crystal, space group, functional, result
A15 V₃Pt, Pm-3n, r2SCAN meta-GGA, transport spin polarisation Pt (negative for minority spin) 0.00 %; smallest principal value of the plasma frequency tensor 2.63 eV; largest principal value of the plasma frequency tensor 2.63 eV; ρ0λ 14.4 10⁻¹⁶ Ω m²; ρ0λ along the optimal transport axis 14.4 10⁻¹⁶ Ω m²; ρ0λ along the worst transport axis 14.4 10⁻¹⁶ Ω m²
orthorhombic N1 Sc2 Zn1, Cmcm, r2SCAN meta-GGA, transport spin polarisation Pt (negative for minority spin) 0.00 %; smallest principal value of the plasma frequency tensor 1.35 eV; largest principal value of the plasma frequency tensor 4.28 eV; ρ0λ 21.1 10⁻¹⁶ Ω m²; ρ0λ along the optimal transport axis 10.2 10⁻¹⁶ Ω m²; ρ0λ along the worst transport axis 89.6 10⁻¹⁶ Ω m²
tetragonal Au1 Ta2, P4₂/mnm, r2SCAN meta-GGA, transport spin polarisation Pt (negative for minority spin) 0.00 %; smallest principal value of the plasma frequency tensor 1.83 eV; largest principal value of the plasma frequency tensor 3.61 eV; ρ0λ 20.5 10⁻¹⁶ Ω m²; ρ0λ along the optimal transport axis 11.9 10⁻¹⁶ Ω m²; ρ0λ along the worst transport axis 32.1 10⁻¹⁶ Ω m²
Mo3Pd, Pm-3n, r2SCAN meta-GGA, transport spin polarisation Pt (negative for minority spin) 0.00 %; smallest principal value of the plasma frequency tensor 4.94 eV; largest principal value of the plasma frequency tensor 4.94 eV; ρ0λ 8.9 10⁻¹⁶ Ω m²; ρ0λ along the optimal transport axis 8.9 10⁻¹⁶ Ω m²; ρ0λ along the worst transport axis 8.9 10⁻¹⁶ Ω m²
hexagonal As1 Fe1 Mn1, P-62m, r2SCAN meta-GGA, transport spin polarisation Pt (negative for minority spin) 0.00 %; smallest principal value of the plasma frequency tensor 1.82 eV; largest principal value of the plasma frequency tensor 2.68 eV; ρ0λ 28.8 10⁻¹⁶ Ω m²; ρ0λ along the optimal transport axis 18.5 10⁻¹⁶ Ω m²; ρ0λ along the worst transport axis 39.9 10⁻¹⁶ Ω m²
tetragonal Ca2 Cu6 P5, I4/mmm, r2SCAN meta-GGA, transport spin polarisation Pt (negative for minority spin) 0.00 %; smallest principal value of the plasma frequency tensor 2.17 eV; largest principal value of the plasma frequency tensor 3.40 eV; ρ0λ 31.9 10⁻¹⁶ Ω m²; ρ0λ along the optimal transport axis 26.3 10⁻¹⁶ Ω m²; ρ0λ along the worst transport axis 55.5 10⁻¹⁶ Ω m²
tetragonal Rh4 Sb1 Zn3, I4/mmm, r2SCAN meta-GGA, transport spin polarisation Pt (negative for minority spin) 0.00 %; smallest principal value of the plasma frequency tensor 4.60 eV; largest principal value of the plasma frequency tensor 4.60 eV; ρ0λ 21.3 10⁻¹⁶ Ω m²; ρ0λ along the optimal transport axis 21.0 10⁻¹⁶ Ω m²; ρ0λ along the worst transport axis 22.0 10⁻¹⁶ Ω m²
orthorhombic V3 Zn1, Cmmm, r2SCAN meta-GGA, transport spin polarisation Pt (negative for minority spin) 0.00 %; smallest principal value of the plasma frequency tensor 3.33 eV; largest principal value of the plasma frequency tensor 5.37 eV; ρ0λ 8.6 10⁻¹⁶ Ω m²; ρ0λ along the optimal transport axis 6.4 10⁻¹⁶ Ω m²; ρ0λ along the worst transport axis 17.1 10⁻¹⁶ Ω m²
orthorhombic Au4 Hg1 In3, Pmm2, r2SCAN+rVV10, transport spin polarisation Pt (negative for minority spin) 0.00 %; root mean square Fermi velocity 10.63 10⁵ m/s; smallest principal value of the plasma frequency tensor 6.42 eV; ρ0λ 12.1 10⁻¹⁶ Ω m²; ρ0λ along the optimal transport axis 10.4 10⁻¹⁶ Ω m²; ρ0λ along the worst transport axis 13.6 10⁻¹⁶ Ω m²
tetragonal Ca1 Cu4 P3, P4/mmm, r2SCAN meta-GGA, transport spin polarisation Pt (negative for minority spin) 0.00 %; smallest principal value of the plasma frequency tensor 4.13 eV; largest principal value of the plasma frequency tensor 4.43 eV; ρ0λ 17.8 10⁻¹⁶ Ω m²; ρ0λ along the optimal transport axis 15.9 10⁻¹⁶ Ω m²; ρ0λ along the worst transport axis 18.9 10⁻¹⁶ Ω m²
tetragonal B3 Cr5, I4/mcm, r2SCAN meta-GGA, transport spin polarisation Pt (negative for minority spin) 0.00 %; smallest principal value of the plasma frequency tensor 4.19 eV; largest principal value of the plasma frequency tensor 4.76 eV; ρ0λ 8.3 10⁻¹⁶ Ω m²; ρ0λ along the optimal transport axis 7.4 10⁻¹⁶ Ω m²; ρ0λ along the worst transport axis 8.9 10⁻¹⁶ Ω m²
NiAs-type TiSb, P6₃/mmc, r2SCAN meta-GGA, transport spin polarisation Pt (negative for minority spin) 0.00 %; smallest principal value of the plasma frequency tensor 1.65 eV; largest principal value of the plasma frequency tensor 2.79 eV; ρ0λ 26.4 10⁻¹⁶ Ω m²; ρ0λ along the optimal transport axis 16.2 10⁻¹⁶ Ω m²; ρ0λ along the worst transport axis 38.3 10⁻¹⁶ Ω m²
orthorhombic Pd1 Sr1, Cmcm, r2SCAN meta-GGA, transport spin polarisation Pt (negative for minority spin) 0.00 %; smallest principal value of the plasma frequency tensor 1.84 eV; largest principal value of the plasma frequency tensor 2.15 eV; ρ0λ 61.0 10⁻¹⁶ Ω m²; ρ0λ along the optimal transport axis 46.0 10⁻¹⁶ Ω m²; ρ0λ along the worst transport axis 81.7 10⁻¹⁶ Ω m²
hexagonal As1 Ti1, P6₃/mmc, r2SCAN meta-GGA, transport spin polarisation Pt (negative for minority spin) 0.00 %; smallest principal value of the plasma frequency tensor 2.09 eV; largest principal value of the plasma frequency tensor 2.78 eV; ρ0λ 24.2 10⁻¹⁶ Ω m²; ρ0λ along the optimal transport axis 21.8 10⁻¹⁶ Ω m²; ρ0λ along the worst transport axis 30.9 10⁻¹⁶ Ω m²
monoclinic C1 Hf3 S3, P2₁/m, r2SCAN+rVV10, transport spin polarisation Pt (negative for minority spin) 0.00 %; root mean square Fermi velocity 4.61 10⁵ m/s; smallest principal value of the plasma frequency tensor 1.18 eV; ρ0λ 41.9 10⁻¹⁶ Ω m²; ρ0λ along the optimal transport axis 18.1 10⁻¹⁶ Ω m²; ρ0λ along the worst transport axis 160.6 10⁻¹⁶ Ω m²
orthorhombic Al1 Pt2, Pmma, r2SCAN meta-GGA, transport spin polarisation Pt (negative for minority spin) 0.00 %; smallest principal value of the plasma frequency tensor 1.67 eV; largest principal value of the plasma frequency tensor 2.10 eV; ρ0λ 50.2 10⁻¹⁶ Ω m²; ρ0λ along the optimal transport axis 40.6 10⁻¹⁶ Ω m²; ρ0λ along the worst transport axis 67.9 10⁻¹⁶ Ω m²